{"compound": "reaction Rh(MeCp)(chd)* → Rh(chd)* + (MeCp)* on Rh(211) precovered with 11.2 H per nm²", "system": "1.78 nm² cell, chd: 1,3-cyclohexadiene", "method": "harmonic transition-state theory on rev-vdW-DF2", "remark": "this method missed its lab check on clean surfaces' barriers; may be too fast, as any rise to the separated fragments isn't counted", "log10 of the reactive uptake coefficient at 300 °C, excluding site blocking by the layer": 0.0}
{"compound": "bond scission of adsorbed MoO₂I₂ that gives MoO₂I* and I* on molybdenum (111)", "method": "harmonic transition-state theory on RPBE//rev-vdW-DF2", "remark": "it probably has a faster way to split", "log₁₀ of the surface reaction probability per collision from the gas phase at 300 °C": 0.0}